Simulation summary

[rVV10] HfTe (hafnium telluride) (P4/nmm, #129): density of states within about 0.4 eV of the Fermi level = 0.726 states/eV per atom